Task: estimate the HSE06 with spin–orbit coupling result for holes in BiSbTe3 (P2/m).
Answer: Seebeck coefficient α for a doping density of 1e+18/cm³ at 900 K 31 uV/K and Seebeck coefficient α for a doping density of 1e+21/cm³ at 900 K 91 uV/K

Task: estimate the r2SCAN with spin–orbit coupling result for free holes in ZnYGe (P63/mmc) (remark: The undoped crystal's own electrons and holes change the coefficient by 10 μV/K or more up to 10²¹ per cm³ at 300 K, up to 10²¹ at 600 K and up to 10²¹ at 900 K, and the second set's often at heavier doping and lower temperature too. Those values, of which some even have their sign reversed, hang on the overlap, and on giving electrons and holes the same relaxation time. r2SCAN can close a real gap. HSE06 gives these bands no gap).
Answer: Seebeck coefficient α for a doping density of 1e+20/cm³ at 900 K -19 uV/K

Q: What does HSE06 with spin–orbit coupling give for free holes in AgLaO2 (P63/mmc)?
A: The Seebeck coefficient α for a doping density of 1e+18/cm³ at 900 K is 856 uV/K, the Seebeck coefficient α for a doping density of 1e+19/cm³ at 900 K is 657 uV/K, the Seebeck coefficient α for a doping density of 1e+20/cm³ at 900 K is 459 uV/K and the Seebeck coefficient α for a doping density of 1e+21/cm³ at 900 K is 260 uV/K.

Q: What does r2SCAN with spin–orbit coupling give for free holes in Ca2Ba2P2S (I4/mmm) (remark: The undoped crystal's own electrons and holes change the coefficient by 10 μV/K or more up to 10¹⁹ per cm³ at 900 K, and the second set's often at heavier doping and lower temperature too. Those values hang on the gap, and on giving electrons and holes the same relaxation time. r2SCAN usually makes a gap too narrow. HSE06 gives these bands a gap of 1.13 eV)?
A: The Seebeck coefficient α for a doping density of 1e+18/cm³ at 900 K is 23 uV/K.

Task: estimate the HSE06 with spin–orbit coupling result for free holes in Nb2Ba5O10 (Cmc21) (remark: The holes are so heavy that they may hop rather than move in bands, which the calculation assumes).
Answer: Seebeck coefficient α for a doping density of 1e+18/cm³ at 900 K 885 uV/K, Seebeck coefficient α for a doping density of 1e+19/cm³ at 900 K 686 uV/K, Seebeck coefficient α for a doping density of 1e+20/cm³ at 900 K 488 uV/K and Seebeck coefficient α for a doping density of 1e+21/cm³ at 900 K 290 uV/K

Q: What does HSE06 with spin–orbit coupling give for electrons in ScOCl (Pmmn)?
A: The Seebeck coefficient α for a doping density of 1e+18/cm³ at 900 K is -827 uV/K, the Seebeck coefficient α for a doping density of 1e+19/cm³ at 900 K is -628 uV/K, the Seebeck coefficient α for a doping density of 1e+20/cm³ at 900 K is -430 uV/K and the Seebeck coefficient α for a doping density of 1e+21/cm³ at 900 K is -235 uV/K.

Q: What does r2SCAN with spin–orbit coupling give for electrons in BaCdGe (P63/mmc) (remark: The undoped crystal's own electrons and holes change the coefficient by 10 μV/K or more up to 10²⁰ per cm³ at 300 K, up to 10²¹ at 600 K and up to 10²¹ at 900 K, and the second set's often at heavier doping and lower temperature too. Those values hang on the overlap, and on giving electrons and holes the same relaxation time. r2SCAN can close a real gap. HSE06 gives these bands no gap)?
A: The Seebeck coefficient α for a doping density of 1e+18/cm³ at 900 K is -1 uV/K and the Seebeck coefficient α for a doping density of 1e+19/cm³ at 900 K is -3 uV/K.

Q: What does HSE06 with spin–orbit coupling give for n-type conduction in CaSb4Te7 (P-3m1)?
A: The Seebeck coefficient α for a doping density of 1e+18/cm³ at 900 K is -20 uV/K.

Task: estimate the HSE06 with spin–orbit coupling result for holes in Ca2(C2O4)Cl2·2H2O (C2/m).
Answer: Seebeck coefficient α for a doping density of 1e+18/cm³ at 900 K 824 uV/K, Seebeck coefficient α for a doping density of 1e+19/cm³ at 900 K 626 uV/K, Seebeck coefficient α for a doping density of 1e+20/cm³ at 900 K 427 uV/K and Seebeck coefficient α for a doping density of 1e+21/cm³ at 900 K 227 uV/K

Q: What does HSE06 with spin–orbit coupling give for free holes in barium metaplumbate (Imma)?
A: The Seebeck coefficient α for a doping density of 1e+18/cm³ at 900 K is -56 uV/K, the Seebeck coefficient α for a doping density of 1e+19/cm³ at 900 K is 212 uV/K, the Seebeck coefficient α for a doping density of 1e+20/cm³ at 900 K is 345 uV/K and the Seebeck coefficient α for a doping density of 1e+21/cm³ at 900 K is 159 uV/K.

Task: estimate the r2SCAN with spin–orbit coupling result for n-type conduction in Cu9SbAs2S12 (I-42m) (remark: The undoped crystal's own electrons and holes change the coefficient by 10 μV/K or more up to 10²⁰ per cm³ at 300 K, up to 10²⁰ at 600 K and up to 10²¹ at 900 K, and the second set's often at heavier doping and lower temperature too. Those values, of which some even have their sign reversed, hang on the overlap, and on giving electrons and holes the same relaxation time. r2SCAN can close a real gap. HSE06 gives these bands a gap of 0.62 eV).
Answer: Seebeck coefficient α for a doping density of 1e+20/cm³ at 900 K 8 uV/K

Q: What does HSE06 with spin–orbit coupling give for free holes in PbRb2O3 (Cmc21)?
A: The Seebeck coefficient α for a doping density of 1e+18/cm³ at 900 K is 764 uV/K, the Seebeck coefficient α for a doping density of 1e+19/cm³ at 900 K is 566 uV/K, the Seebeck coefficient α for a doping density of 1e+20/cm³ at 900 K is 367 uV/K and the Seebeck coefficient α for a doping density of 1e+21/cm³ at 900 K is 166 uV/K.

Task: estimate the r2SCAN with spin–orbit coupling result for free holes in TiP-type HfAs (P63/mmc) (remark: The undoped crystal's own electrons and holes change the coefficient by 10 μV/K or more up to 10²¹ per cm³ at 300 K, up to 10²¹ at 600 K and up to 10²¹ at 900 K, and the second set's often at heavier doping and lower temperature too. Those values, of which some even have their sign reversed, hang on the overlap, and on giving electrons and holes the same relaxation time. r2SCAN can close a real gap. HSE06 gives these bands no gap).
Answer: Seebeck coefficient α for a doping density of 1e+21/cm³ at 900 K -4 uV/K

Q: What does r2SCAN with spin–orbit coupling give for free holes in Al3Ru4B2 (P4/mmm) (remark: The undoped crystal's own electrons and holes change the coefficient by 10 μV/K or more up to 10²¹ per cm³ at 300 K, up to 10²¹ at 600 K and up to 10²¹ at 900 K, and the second set's often at heavier doping and lower temperature too. Those values hang on the overlap, and on giving electrons and holes the same relaxation time. r2SCAN can close a real gap. HSE06 gives these bands no gap)?
A: The Seebeck coefficient α for a doping density of 1e+18/cm³ at 900 K is 8 uV/K, the Seebeck coefficient α for a doping density of 1e+19/cm³ at 900 K is 8 uV/K, the Seebeck coefficient α for a doping density of 1e+20/cm³ at 900 K is 8 uV/K and the Seebeck coefficient α for a doping density of 1e+21/cm³ at 900 K is 8 uV/K.

Task: estimate the r2SCAN with spin–orbit coupling result for holes in Bi4GeSe7 (P-3m1) (remark: The undoped crystal's own electrons and holes change the coefficient by 10 μV/K or more up to 10¹⁸ per cm³ at 300 K, up to 10¹⁹ at 600 K and up to 10²⁰ at 900 K, and the second set's often at heavier doping and lower temperature too. Those values, of which some even have their sign reversed, hang on the gap, and on giving electrons and holes the same relaxation time. r2SCAN usually makes a gap too narrow. HSE06 gives these bands a gap of 0.23 eV).
Answer: Seebeck coefficient α for a doping density of 1e+18/cm³ at 900 K -38 uV/K and Seebeck coefficient α for a doping density of 1e+19/cm³ at 900 K 17 uV/K

Q: What does HSE06 with spin–orbit coupling give for n-type conduction in Sr3GeO (Pnma)?
A: The Seebeck coefficient α for a doping density of 1e+21/cm³ at 900 K is -69 uV/K.